crystal & space group & method & enthalpy of formation [eV per atom] \\
\hline
HfZr4Cu & P4/mmm, no. 123 & DFT (r2SCAN) & -0.02 \\
CaIrF5 & C2/c, no. 15 & DFT (r2SCAN) & -2.66 \\
La8PtSn2 & C2/m, no. 12 & DFT (r2SCAN) & -0.61 \\
Bi2Cu2ScO4Te2 & I4/mmm, no. 139 & r2SCAN+rVV10 & -1.43 \\
NaTlSnBr6 & P-31c, no. 163 & r2SCAN+rVV10 & -1.01 \\
Mg2RuIn & Immm, no. 71 & DFT (r2SCAN) & -0.11 \\
K2PaI8 & C2/m, no. 12 & r2SCAN+rVV10 & -1.11 \\
Ti3TaFe2 & P4/mmm, no. 123 & DFT (r2SCAN) & -0.11 \\
Y6Bi2SbSe3 & C2/m, no. 12 & r2SCAN+rVV10 & -1.62 \\
Hf3Zr3NiSn2 & P-62m, no. 189 & DFT (r2SCAN) & -0.48 \\
C20H28MnNa2O26 & C2/m, no. 12 & r2SCAN+U+rVV10 & -0.95 \\
Sc3Zr2TiN6 & C2/m, no. 12 & DFT (r2SCAN) & -2.07 \\